Simulation summary

Ag2AcLaSe4 (P2/m) | HSE (remark: doubtful) | harmonic average of the effective mass of holes over crystal directions 0.446 m_e
sodium lithium niobium oxide (NaLiNb₂O₄) (#164), 1/1 SL | MGGAC | harmonic average of the effective mass of holes over crystal directions 0.697 m_e
Ba4Li3AgAs4 (Imm2) | GGA-PBEsol | harmonic average of the effective mass of holes over crystal directions 0.244 m_e | arithmetic mean of the Voigt and Reuss shear moduli 29.95 GPa | Young's modulus (Voigt–Reuss–Hill average) 72.62 GPa | ν_VRH 0.212 | longitudinal sound speed in the polycrystalline material 3.998 km s⁻¹
rubidium lithium phosphide (RbLi₂P) (#166) | GGA-PBEsol | harmonic average of the effective mass of holes over crystal directions 0.404 m_e | arithmetic mean of the Voigt and Reuss shear moduli 15.87 GPa | Young's modulus (Voigt–Reuss–Hill average) 38.76 GPa | elastic stiffness coefficient c11 78.98 GPa | elastic stiffness coefficient c12 12.22 GPa
Ca₃BrCl₅ (#38) | HSE (remark: doubtful) | harmonic average of the effective mass of holes over crystal directions 2.362 m_e
HgSiPH (#156) | r2SCAN+rVV10 | harmonic average of the effective mass of holes over crystal directions 0.515 m_e
ZnInGaSe2STe (P1) | WC | harmonic average of the effective mass of holes over crystal directions 0.255 m_e | mixing energy relative to ZnInGaSe₃Te and ZnInGaS₃Te in the P1 structure 1.283 meV/atom
MgZn2Se3 (P-3m1) | r²SCAN (remark: doubtful: the gap is so narrow that the bands may be inverted) | harmonic average of the effective mass of holes over crystal directions 0.505 m_e
strontium zinc fluoride (SrZn₂F₆) (#12) | GGA-PBEsol (remark: doubtful) | harmonic average of the effective mass of holes over crystal directions 5.269 m_e
Mg2CdC3N6 (C2/m) | r²SCAN | harmonic average of the effective mass of holes over crystal directions 1.054 m_e | maximum phonon frequency at Γ (simulation cell) 2138 1/cm | mixing energy relative to MgCN₂ and CdCN₂ in the R3̄m structure 5.760 meV/atom
PbZn₃TeSeS₂ (#6) | r²SCAN | harmonic average of the effective mass of holes over crystal directions 0.862 m_e | maximum phonon frequency at Γ (simulation cell) 307.3 1/cm | mixing energy relative to PbZn₃TeSe₃ and PbZn₃TeS₃ in the Pm structure 14.83 meV/atom
lead tin telluride (Pb₄SnTe₅) (#139) | GGA-PBEsol | harmonic average of the effective mass of holes over crystal directions 0.102 m_e | arithmetic mean of the Voigt and Reuss shear moduli 28.01 GPa | Young's modulus (Voigt–Reuss–Hill average) 69.61 GPa | elastic stiffness coefficient c11 81.09 GPa | elastic stiffness coefficient c12 50.45 GPa
yttrium copper molybdenum oxide (YCuMo₂O₈) (#2) | SOGGA | harmonic average of the effective mass of holes over crystal directions 1.996 m_e
cadmium tin zinc selenide (Cd₂Sn₂ZnSe₅) (#160) | mBEEF | harmonic average of the effective mass of holes over crystal directions 0.951 m_e
Sr₂CdO₂Br₂ (#12) | r²SCAN (remark: doubtful: two programs disagree under PBEsol) | harmonic average of the effective mass of holes over crystal directions 2.151 m_e
YTeH (#187) | GGA-PBEsol | harmonic average of the effective mass of holes over crystal directions 0.162 m_e | arithmetic mean of the Voigt and Reuss shear moduli 59.13 GPa | Young's modulus (Voigt–Reuss–Hill average) 141.3 GPa | elastic stiffness coefficient c11 145.0 GPa | elastic stiffness coefficient c12 40.04 GPa
SnPbCl2I2 (P-1) | rVV10 (remark: doubtful: it relaxed to a cell whose proportions differ from the given one's by over 8%) | harmonic average of the effective mass of holes over crystal directions 1.683 m_e | arithmetic mean of the Voigt and Reuss shear moduli 5.23 GPa | Young's modulus (Voigt–Reuss–Hill average) 14.46 GPa | maximum phonon frequency at Γ (simulation cell) 186.8 1/cm | mixing energy relative to PbClI and SnClI in the C2/m structure -0.099 meV/atom | ν_VRH 0.382
CaAsH (#11) | r²SCAN | harmonic average of the effective mass of holes over crystal directions 0.279 m_e
CdMg₂SeTe₂ (#119) | GGA-PBEsol | harmonic average of the effective mass of holes over crystal directions 0.327 m_e | arithmetic mean of the Voigt and Reuss shear moduli 13.32 GPa | Young's modulus (Voigt–Reuss–Hill average) 36.07 GPa | elastic stiffness coefficient c11 64.63 GPa | elastic stiffness coefficient c12 27.00 GPa
barium chromium niobium oxide (Ba₂CrNbO₆) (#225) | GGA-PBEsol (remark: not the ground state; doubtful) | harmonic average of the effective mass of holes over crystal directions 2.770 m_e
AgCd2AlTe4 (I-42m) | DFT-LDA | harmonic average of the effective mass of holes over crystal directions 0.197 m_e
BaSr₂TiSn₂O₉ (#156) | HSE | harmonic average of the effective mass of holes over crystal directions 1.064 m_e | arithmetic mean of the Voigt and Reuss shear moduli 104.5 GPa | Young's modulus (Voigt–Reuss–Hill average) 260.9 GPa | maximum phonon frequency at Γ (simulation cell) 818.3 1/cm | ν_VRH 0.248 | longitudinal sound speed in the polycrystalline material 7.040 km s⁻¹
Au₂Al₂S₂TeSe (#1) | PBEsol+D3(BJ) | harmonic average of the effective mass of holes over crystal directions 0.460 m_e
rubidium yttrium scandium sulfide (Rb₂YScS₄) (#164) | GGA-PBEsol | harmonic average of the effective mass of holes over crystal directions 0.622 m_e | arithmetic mean of the Voigt and Reuss shear moduli 29.59 GPa | Young's modulus (Voigt–Reuss–Hill average) 73.79 GPa | elastic stiffness coefficient c11 88.34 GPa | elastic stiffness coefficient c12 30.39 GPa
MgCu₂SiS₂TeSe (#1) | WC (remark: doubtful) | harmonic average of the effective mass of holes over crystal directions 0.469 m_e
GeZr₂S₃Se₃ (#156) | TASK | harmonic average of the effective mass of holes over crystal directions 0.388 m_e
lanthanum yttrium palladium oxide (LaY₃Pd₄O₁₀) (#6) | GGA-PBEsol (remark: doubtful) | harmonic average of the effective mass of holes over crystal directions 3.359 m_e
lithium cadmium bromide (Li₂CdBr₄) (#111) | PBEsol+U+D3(BJ)-ATM | harmonic average of the effective mass of holes over crystal directions 0.891 m_e | arithmetic mean of the Voigt and Reuss shear moduli 6.25 GPa | Young's modulus (Voigt–Reuss–Hill average) 16.84 GPa | elastic stiffness coefficient c11 22.11 GPa | elastic stiffness coefficient c12 15.23 GPa
MgHg₂ZnTe₃S (#8) | r²SCAN | harmonic average of the effective mass of holes over crystal directions 0.186 m_e | maximum phonon frequency at Γ (simulation cell) 318.6 1/cm | mixing energy relative to MgHg₂ZnS₄ and MgHg₂ZnTe₄ in the I4̄2m structure 17.69 meV/atom
Sr4GeTeI2 (P2/m) | r2SCAN+D3(BJ) (remark: doubtful) | harmonic average of the effective mass of holes over crystal directions 0.473 m_e
Tl2InH3F6 (C2/m) | GGA-PBEsol | harmonic average of the effective mass of holes over crystal directions 2.619 m_e | maximum phonon frequency at Γ (simulation cell) 1475 1/cm
Cd₃Be₂SeTe₄ (#119) | r2SCAN+rVV10 | harmonic average of the effective mass of holes over crystal directions 0.276 m_e